First-principles data

PdPtNi6B4 (Amm2); MS-B86bl (remark: doubtful: it includes the strain energy of another functional's geometry); energy relative to the composition-weighted average of PdNi3B2 and PtNi3B2 in their Fmm2 forms: -0.667 meV per atom